Calculated properties

Calculations on La/Ga co-doped CaTiO3 perovskite (2 La replacing Ca and 2 Ga replacing Ti per 8 f.u.) (a single unstressed quasi-random cell) with HSE06 on r2SCAN+rVV10 geometries (remark: not checked against measurements; the perovskite cell's tilts and polarity may come from its cation order) yield a ΔE vs. 0.75 CaTiO3 (perovskite) + 0.25 LaGaO3 (perovskite) of 17.7 meV per formula unit.